- β-Al0.25Ga1.75O3/β-Al0.75In0.5Ga0.75O3 interface grown on β-Ga2O3(001): a dielectric-dependent hybrid with spin–orbit coupling electron barrier from the first layer into the second -0.125 eV, theoretical first layer's gap 5.23 eV, theoretical second layer's gap 4.99 eV
- SrZrO3/KNbO3 interface grown on PrScO3(001): a dielectric-dependent hybrid with spin–orbit coupling (remark: this method failed a lab check: barrier for electrons) electron barrier from the first layer into the second -2.48 eV
- GaAs0.1875P0.8125/In0.125Al0.125Ga0.75P interface grown on Al0.4375Ga0.5625P(001): HSE06 with spin–orbit coupling electron barrier from the first layer into the second -0.0917 eV, hole barrier from the first layer into the second 0.157 eV, theoretical first layer's gap 2.07 eV, theoretical second layer's gap 2.13 eV
- Si0.4375Ge0.5625/Si0.625Ge0.375 on Si0.4375Ge0.5625(001): HSE06 with spin–orbit coupling electron barrier from the first layer into the second -0.192 eV, hole barrier from the first layer into the second 0.115 eV, theoretical first layer's gap 0.958 eV, theoretical second layer's gap 0.880 eV